- Li2MgZnSb2 (space group P-4m2): r²SCAN heat of formation -0.6 eV atom⁻¹
- Li2GeSe3 (space group Imm2): SG4 heat of formation -0.7 eV atom⁻¹
- YScCO (space group P63mc), on the lattice of YAlCO: r²SCAN (remark: without LO-TO splitting) top zone-centre optical mode 762 cm⁻¹
- Bi2Ti4O11 (space group C2/m): HSE (remark: without LO-TO splitting) top zone-centre optical mode 917 cm⁻¹
- BaH4O2BrCl (space group Cm): GGA-PBEsol static relative permittivity 5
- Fe3Ge (space group Pm-3m), +1.6% biaxial strain in the (001) plane, other dimensions held: LDA+SOC magnetic moment per atom 1.6 Bohr magnetons per atom; vs experimental value: unstrained Fe3Ge (cubic, Pm-3m): saturation moment per atom = 1.65 μB
- Sr2Pd2Au2Si3Ge (space group C2): r2SCAN+SOC heat of formation -0.7 eV atom⁻¹
- ScAgPtZn (space group F-43m): LAK calculated E_g 0.0 eV
- NaSrSb (space group F-43m): r²SCAN crystallographic density D_x 3.461 g/cm^3, mean distance to the closest neighbouring atom 3.308 Å, lattice parameter along the a axis 7.640 Å, average Sb-site bond length (8 nearest neighbors) 3.308 Å
- Zn2Y2Cu2As3P (space group Cm): r2SCANh+SOC calculated E_g 0.5 eV
- Y2AuIn (space group P4/mmm): PET-OMAD-S (machine-learned potential) K_0 70 GPa
- AuIn2 (space group Fm-3m), uniaxially strained by +0.8% along [111]: AM05 (remark: without LO-TO splitting) top zone-centre optical mode 132 cm⁻¹
- Sr2AgAuO4 (space group C2/m), +0.5% biaxial strain in the (100) plane: r²SCAN frequency of the lowest Γ-point optical mode (negative values denote imaginary frequencies) 58.82 cm⁻¹
- TaZnPtNi (space group I-4m2): GGA-PBEsol cell volume per atom 14 Å^3/atom
- PdNiIn2 (space group P4/mmm): GGA-PBEsol cell volume per atom 16 Å^3/atom
- MnMoN2 (space group P6_3/mmc): AM05 (remark: not the ground state) cell volume per atom 9 Å^3/atom
- Ag4CuAl5 (space group P4/mmm): r²SCAN crystallographic density D_x 6.620 g/cm^3, mean distance to the closest neighbouring atom 2.767 Å, lattice parameter along the a axis 2.856 Å, c lattice constant 19.37 Å, mean distance between the Ag site and its first-shell neighbors 2.946 Å
- InCrO2 (space group R-3m): HSE cell volume per atom 13 Å^3/atom
- LaAuCu2 (space group R3m): r²SCAN cell volume per atom 20 Å^3/atom
- CoNi2Ga3 (space group P4/mmm): LDA DOS near E_F (about ±0.2 eV) 0.552 states/eV per atom
- Cd2Sc3InO8 (space group R-3m): r2SCAN+D3(BJ) static relative permittivity 14
- Hg5S2Se2Te (space group R3m): PET-MAD-S 1.6 (machine-learned potential) K_0 46 GPa
- MoNiCu2 (space group P4mm): HSE frequency of the lowest Γ-point optical mode (negative values denote imaginary frequencies) 126.6 cm⁻¹
- In2GaAl2P3Sb2 (space group Cm): r2SCAN+D3(BJ) heat of formation -0.4 eV atom⁻¹
- TaNi2As2 (space group P-3m1), cell parameters taken from HfNi2As2: PBEsol+DMFT calculated E_g 0.0 eV
- Cs4AuCl3 (space group Pm-3m): LDA K_0 18 GPa
- stannite copper cadmium tin sulphide (space group I-42m): r²SCAN (remark: without LO-TO splitting) top zone-centre optical mode 346 cm⁻¹
- platinous sulfide (space group P4_2/mmc), -2.4% biaxial (110) strain at constant perpendicular cell length: PET-OMat-S (machine-learned potential) frequency of the lowest Γ-point optical mode (negative values denote imaginary frequencies) 113.9 cm⁻¹
- Hf3Zn (space group P4/mmm): optPBE-vdW DOS near E_F (about ±0.2 eV) 1.030 states/eV per atom, mean magnitude of the group velocity on the Fermi surface 2.963 10⁵ m/s
- Ba2SrO3 (space group P-3m1): r²SCAN heat of formation -2.9 eV atom⁻¹
- Fe3RuSi4 (space group Im-3m): r2SCAN+rVV10 (remark: doubtful: the average over energy may be far from the value at the Fermi level itself, and can even change the other way) DOS near E_F (about ±0.4 eV) 0.313 states/eV per atom
- KCuCl2 (space group I-42d), +0.75% biaxial strain in the (001) plane: r2SCAN+D4 calculated minimum vertical band gap 1.829 eV